Computed values

crystal	symmetry	functional	remark	E_f [eV per atom]
Sr2RuSnO6	I4/m	SevenNet-0 (machine-learned potential)	-	-2.0
CdMnSSe	Cm	DFT-PBE	doubtful: it includes the strain energy of another functional's geometry	-0.5
Ni3GeSi2	Pmm2	RPBE	doubtful: it includes the strain energy of another functional's geometry	-0.3
CdZnGe4O10	Amm2	DFT (r2SCAN)	-	-1.7
ZrGeSi2O8	C2	DFT-PBE	-	-2.5
Ge2BiSb3Te8	Cm	DFT (r2SCAN)	doubtful: it includes the strain energy of another functional's geometry	0.0
Hg6S5Se	P3m1	PBE+D3(BJ)	-	-0.2
SnV4Ge5	I-4	DFT (r2SCAN)	-	0.2